DFT results

r²SCAN predicts that the point defect H_i in LiHfPd (I4mm, tetragonal) has a binding energy of an extra hydrogen atom to the host lattice of 0.77 eV, a V(host + one H atom) − V(host) of 2.7 Å³ and a H-induced change in net cell magnetic moment (one atom added) of 0.00 Bohr magnetons.